As dangling bond (backed by two Ga and one As) with O in place of the As near the interface of Al2O3 on As-terminated GaAs(001), in the GaAs layer, 1.2 Å from its lower arsenic-terminated (001) boundary with Al₂O₃ (interface 2)
functional: DFT-HSE06
remark: one site in one model; this method missed its lab check
isotropic 75As hyperfine parameter at the most spin-polarized atom in charge state -1: 130.9 MHz